CuInO2 (P3m1) was studied in PBEsol+U, where its theoretical band-gap energy equals 0.00 eV.
Within PBE0@PBE, the indium aluminum nitride In3Al5N8 (No. 156) (+4.5% uniaxial strain along [0001], other dimensions held) is found to have a theoretical band-gap energy of 1.80 eV.
Mo4SSe7 (No. 6) (-1.2% uniaxial strain along [100]) was studied in HSE06@PBE, where its theoretical band-gap energy equals 1.16 eV.
Within rSCAN, the yttrium hafnium titanium oxide Y2HfTiO7 (No. 8) (-1% biaxial strain in the (010) plane) is found to have a theoretical band-gap energy of 4.66 eV.
InGaPAs (P3m1) (-2% uniaxial strain along [0001]) was studied in GW (G0W0@PBE), where its theoretical band-gap energy equals 0.59 eV.
Within HSE06@PBE, HfWO5 (Pmm2) (+2% biaxial strain in the (001) plane, other dimensions held) is found to have a theoretical band-gap energy of 1.69 eV.
Within DFT (PBEsol), Ga2PSb (No. 115) (remark: doubtful: the gap is so narrow that the bands may be crossed or inverted) is found to have a theoretical band-gap energy of 0.10 eV.
the tin molybdenum sulfide SnMoS4 (No. 187) (+2.4% biaxial strain in the (0001) plane, other dimensions held) was studied in vdW-DF-C09, where its theoretical band-gap energy equals 0.00 eV.
Within WC, the aluminum antimonide AlSb (No. 71) is found to have a theoretical band-gap energy of 0.00 eV. As measured, AlSb (zincblende, F-43m) has a band gap of 1.63 eV.
Within LAK, WS3 (Cmce) is found to have a theoretical band-gap energy of 1.02 eV.
Within PBE0, the potassium rubidium sodium selenide K3RbNa4Se4 (No. 215) is found to have a theoretical band-gap energy of 3.64 eV.
the zinc cadmium oxide Zn2CdO3 (No. 36) (+2% biaxial strain in the (001) plane) was studied in HSE06@PBE, where its theoretical band-gap energy equals 1.83 eV.